{"formula": "gaseous RuS3⁺", "case": "doublet, rearranged, cation of: ruthenium trisulfide", "xc": "ωB97X-D3(BJ)", "minimum internuclear distance r_min(Ru–S) [angstrom]": 2.010}
{"formula": "gaseous RuS2⁺", "case": "doublet, rearranged, cation of: ruthenium disulfide", "xc": "ωB97X-D3(BJ)", "minimum internuclear distance r_min(Ru–S) [angstrom]": 2.254, "θ_S-Ru-S [°]": 50}